First-principles data

compound & symmetry & case & method & remark & electron affinity [eV] & measured \\
\hline
Sc2O2ClBr & - & selenium atom occupying a bromine lattice site in a sheet, site fraction 1/4 & r²SCAN+D3(BJ) & doubtful & 6.40 & - \\
dibismuth triselenide & P21/m, no. 11 & (100) slab, thickness t = 7.2 Å & PBEsol & - & 4.56 & - \\
SrPdTe & I41md, no. 109 & (110) slab, thickness t = 14.1 Å & HSE06 & - & 3.01 & - \\
cubic CaZrF6 & Fm-3m & (001) surface, 12.8 Å film & r2SCAN & - & 2.57 & - \\
CsLiCdO2 & P-1, no. 2 & (010) slab, thickness t = 22.5 Å & SCAN+rVV10 & - & 2.11 & - \\
Rb2Pd3S4 & Fddd & (010) surface, 5.4 Å film & HSE06 & - & 3.23 & - \\
HfO2 & Pmn21 & (100) surface, 8.5 Å film & LDA & - & 2.61 & HfO2 (phase not stated): electron affinity 2.5 eV \\
NaTaN2 & I-42d, no. 122 & (110) slab, thickness t = 7.5 Å & r2SCAN & - & 2.65 & - \\